Calculated properties

We ran r2SCAN-D4/SMD//B3LYP-D4 with 12 explicit outer waters on the aqueous half-reaction [RuO4] + e⁻ ⇌ [RuO4]⁻ (remark: the method's mean absolute error on like measurements is 0.30 V) and found that its standard reduction potential vs. SHE is 0.94 V. We ran r2SCAN-D4/SMD//B3LYP-D4 with 12 explicit outer waters on the reduction half-reaction [Co(C2H6O7P2)(H2O)4]⁺ + e⁻ → [Co(C2H6O7P2)(H2O)4] in water (ligand, in any protonation state: 1-hydroxyethane-1,1-diphosphonate) (remark: the method's mean absolute error on like measurements is 0.30 V) and found that its standard reduction potential vs. SHE is 1.15 V.